RPBE run on diffusion of the pair of substitutional In and a vacancy on Ni sites along the Σ5 (310)[001] symmetric tilt grain boundary in CsCl-type NiAl (remark: not checked against measurements) finished: segregation energy from the same defect in bulk NiAl (negative if bound) = -2.45 eV
HSE06 on r2SCAN+rVV10 geometries run on monolayer GaInSe2Te in the α-In2Se3 structure (bottom to top: Se-Ga-Te-In-Se), polarization-flipped form with the fourfold metal on top, at the lattice of the polar form with the fourfold metal at the bottom (remark: not checked against measurements) finished: energy relative to the polar form = 255.10 meV per 5-atom cell, electrostatic potential step (vacuum above minus below) = 1.059 V